Compound  Symmetry  Theory  Remark  Result
MnHfTaO<sub>6</sub>  No. 102  DFT-PBE  -  calculated band gap E<sub>g</sub> 0.33 eV
Pt<sub>2</sub>CuIn  No. 123  the RPA on formation and cohesion (on PBEsol's orbitals)  from fcc In  E<sub>f</sub> (RPA) -0.43 eV/atom
Na<sub>2</sub>NiMn<sub>4</sub>Cl<sub>13</sub>  No. 2  r2SCAN+U  -  calculated density 2.76 g/cm^3; decomposition energy ΔE<sub>d</sub> (compound minus competing phases) 13 meV per atom
NaAlO(CO3)  P-6  DFT-HSE06  -  calculated smallest direct gap 6.68 eV; calculated density 2.88 g/cm^3; decomposition energy ΔE<sub>d</sub> (compound minus competing phases) 115 meV per atom
Sr2Sn  Pnma  evGW0  -  calculated band gap E<sub>g</sub> 0.80 eV
RhPdPb  No. 62  DFT-r2SCAN  -  magnetic moment per atom 0.00 μB/atom
lutetium oxybromide  No. 129  DFT-PBE  -  enthalpy of formation -2.82 eV/atom
Mo<sub>2</sub>F<sub>7</sub>  No. 63  r2SCAN+U  -  volume per atom 14.5 Å³ per atom